Computed values

Within r2SCAN+D3(BJ), Sr2SnI6 (space group No. 12) (+3% biaxial strain in the (001) plane) is found to have a lattice parameter along the a axis of 20.04 Å, a lattice constant b of 4.819 Å, a lattice parameter c of 8.714 Å, a mass density of 4.220 g/cm3, a mean NN distance of 3.248 Å and a d_min(I–first shell) of 3.200 Å.
Within MACE-MPA-0 (machine-learned potential), Cu3SeS (space group No. 146) is found to have a frequency of the highest optical mode at Γ in the computed cell of 241.2 cm^-1 and an energy of mixing ΔE_mix (reference states: Cu3S2 and Cu3Se2, both in space group R32) of 5.481 meV/atom.
Within DFT (PBEsol), Pb4MgS5 (space group No. 166) is found to have a softest optical mode frequency at q = 0 (negative if unstable) of 34.94 cm^-1.
Within PET-OMat-S+D3(BJ) (machine-learned potential), wolframite-type ScTaO4 (-2% uniaxial strain along [100]) is found to have a V/N of 12 Å^3/atom.
When PbO2 (P42/mnm) is measured, the formation enthalpy is -66.3 kcal/mol (298 K). pyrite-type PbO2 was studied in DFT (LDA), where its ΔH_f equals -1.2 eV/atom.
Within N12-SX, Mg2Cd2SeTe3 (space group No. 38) is found to have a computed band gap E_g of 2.1 eV.
ZrNbRe2 (space group No. 123) (+3.38% shear strain between [100] and [001]) was studied in DFT (r2SCAN), where its density of states N(E) averaged over approximately E_F ± 0.2 eV equals 0.577 states/eV per atom, its average Fermi velocity equals 5.443 10⁵ m/s, its strain-induced change in total energy equals 5.800 meV/atom and its stress in shear equals 3.303 GPa.
NbPd6Zn (space group No. 123) was studied in DFT (PBEsol), where its softest optical mode frequency at q = 0 (negative if unstable) equals 107.9 cm^-1, its ρ_ph(300 K) in the ab plane equals 16.13 μΩ-cm, its e-ph resistivity at room temperature (I ∥ c) equals 33.52 μΩ-cm, its e-ph coupling constant equals 0.189 and its mean free path l_e of conduction electrons at room temperature equals 14.29 nm.
Ta3W (space group Fm-3m) (on the lattice of V3W) was studied in hybrid DFT (HSE06), where its softest optical mode frequency at q = 0 (negative if unstable) equals 223.0 cm^-1.
ZnY3N (space group No. 47) was studied in DFT (r2SCAN), where its ΔH_f equals -0.8 eV/atom.
TiPtS2Se2 (space group P-3m1) (at 3 GPa) was studied in rVV10, where its softest optical mode frequency at q = 0 (negative if unstable) equals 44.42 cm^-1.
Mn4TlAl (space group No. 65) was studied in PET-OMat-S (machine-learned potential), where its isotropic shear modulus μ (Hill approximation) equals 71.69 GPa, its Young's modulus (Voigt–Reuss–Hill average) equals 187.8 GPa, its Poisson's ratio from the Hill-averaged bulk and shear moduli equals 0.310, its longitudinal sound speed in the polycrystalline material equals 5.284 km s⁻¹, its polycrystalline transverse sound velocity equals 2.772 km s⁻¹ and its Debye characteristic temperature from elastic data equals 388.8 K.